Computed values

With r2SCAN+rVV10, we obtain for NaSbI4 (C2/m) a calculated density of 4.67 g/cm³, an energy relative to competing phases of 24 meV atom⁻¹ and a cohesive energy of the solid of 2.33 eV atom⁻¹.